First-principles data

[r2SCAN] YBeSi (P63/mmc): ρ_calc = 3.98 g cm⁻³, atomization energy per atom = 4.91 eV per atom, Fermi-level density of states = 0.41 per eV per atom
[r2SCAN] GdHgCd2 (Cmcm): net magnetization = 0.00 μB/atom
[r2SCAN] BaFe2N2 (Ibam): ρ_calc = 5.15 g cm⁻³, atomization energy per atom = 4.63 eV per atom
[r2SCANh] NaAlS2 (I-42d): calculated min. direct gap = 4.97 eV, ρ_calc = 2.11 g cm⁻³
[r2SCAN] FePt2Al3 (P-3m1): maximum local magnetic moment = 2.00 μB, magnetic polarization J = 0.00 T, abs((N_↑ − N_↓)/(N_↑ + N_↓)) at EF = 0.0 %, energy gain of the FM state over the most stable alternative spin configuration = -41 meV per magnetic atom
[HSE06] Mn2SiO4 (manganese orthosilicate) (I-42d): HSE06 band gap = 3.92 eV
[r2SCAN] LiAc2TaO6 (P21/c): ρ_calc = 9.10 g cm⁻³, decomposition energy (negative if stable) = -28 meV atom⁻¹, atomization energy per atom = 6.75 eV per atom
[PBE] Y3V2N6 (I4/mmm): E_f = -1.33 eV per atom
[PBE] NbMnPt2Sn2 (I-42d): mean atomic volume = 20.6 Å^3/atom
[HSE06] FeAlSb2O8 (P2/m): mean atomic volume = 10.6 Å^3/atom
[PBE] RbLi4Br5 (P21): E_f = -1.59 eV per atom
[HSE06 with spin-orbit coupling] CsRbPtAs2 (Cmcm): calculated E_gap = 1.54 eV
[PBE] Zr2Bi (C2/m): E_f = -0.33 eV per atom
[PBE] MgZr2Cu3 (P-3m1): decomposition energy (negative if stable) = 39 meV atom⁻¹
[r2SCAN] MnNbO4 (C2/m): mean atomic volume = 12.8 Å^3/atom
[PBE] zircon-type scandium phosphate (I41/amd): E_f = -2.87 eV per atom